Simulation summary

NbRhPtPd (#119) / PET-OMAD-S (machine-learned potential) / compression modulus: 241 GPa
BaCo$_{2}$S$_{3}$ (#63), nitrogen substitutional on sulfur (4-fold site), 1 in 12 / r²SCAN+rVV10 / N(E) within ~0.4 eV of E$_{F}$: 0.421 states/eV per atom / degree of spin polarisation around E$_{F}$: -27.29 % / total spin magnetic moment of the cell: 18.38 μB / max. atomic spin moment m$_{s}$: 2.183 μB
(110) PdAuIn$_{2}$ surface (#225), 4.7 Å film / r2SCAN meta-GGA (remark: doubtful) / N(E) within ~0.2 eV of E$_{F}$: 0.344 states/eV per atom
Pb2CdSnSe4 (R3m), (11-20) surface, 8.4 Å film / SG4 / valence band maximum below the vacuum level: 4.54 eV
GaAl$_{5}$Sb$_{6}$ (#146), neutral hydrogen in an interstitial position, 48-atom cell / HSE06 hybrid DFT / computed E$_{gap}$ (HOMO-LUMO): 0.000 eV
MgSc2In (Pmmm), (110) surface, 5.2 Å film / vdW-DF-cx / vacuum work function: 3.26 eV
La$_{2}$Ni$_{2}$Zn (#12) / HSE12 / V/N: 20.6 A^3/atom
RbKMgCl4 (I4mm), Bi substituting for Mg, 1 in 5 / SCAN+rVV10 / total spin magnetic moment of the cell: 0.999 μB / max. atomic spin moment m$_{s}$: 0.418 μB
Cd$_{2}$Si$_{2}$SbPAs$_{2}$ (#5) / HSE06 hybrid DFT / ΔE$_{f}$: -0.15 eV atom⁻¹
(100) Li$_{2}$TlAsS$_{4}$ surface (#121), 9.9 Å film / TM / valence band maximum below the vacuum level: 5.96 eV
Pd6SeS (Amm2) / HSE06 hybrid DFT / computed VBM–CBM gap: 0.00 eV
Sc$_{6}$Ge$_{2}$PTe$_{3}$ (#12) / BEEF-vdW / N(E) within ~0.4 eV of E$_{F}$: 0.304 states/eV per atom
V$_{2}$TaNb$_{2}$C$_{5}$ (#12), neutral hydrogen in an interstitial position, 30-atom cell, from the pure elements / HSE06 hybrid DFT (remark: doubtful: it includes the strain energy of another functional's geometry) / E$_{form}$: 1.68 eV
NbPt, (100)-oriented film, about 9 Å thick / DFT (PBEsol) / vacuum work function: 4.81 eV
RbKSb2S4 (C2), (100) surface, 15.2 Å film / HISS / computed VBM–CBM gap: 2.75 eV
TiAl2 (I41/amd), Sb substituting for Al (next to 8 Al and 4 Ti), 1 in 16 / HSE06 hybrid DFT (remark: doubtful: it includes the strain energy of another functional's geometry) / ΔE$_{sub}$: 1.31 eV